First-principles data

We ran WC on trigonal SiGe in P$\bar{3}$m1, #164 (under uniaxial strain of -3% in the [0001] direction) (remark: doubtful: the gap is so narrow that the bands may be inverted) and found that its direction-averaged hole mass m$_{h}$ (harmonic mean) is 0.266 m_0.

When rhombohedral KLiNb$_{2}$O$_{6}$ in R32, #155 (at 4 GPa) is calculated with LDA, the direction-averaged hole mass m$_{h}$ (harmonic mean) is 1.877 m_0.

When monoclinic Ga$_{6}$AlInP$_{8}$ in Pm, #6 is calculated with PBE+D3(BJ), the direction-averaged hole mass m$_{h}$ (harmonic mean) is 0.218 m_0.

We ran SCAN on rhombohedral Na$_{2}$ZrMoO$_{6}$ in R3, #146 (remark: doubtful) and found that its direction-averaged hole mass m$_{h}$ (harmonic mean) is 3.917 m_0.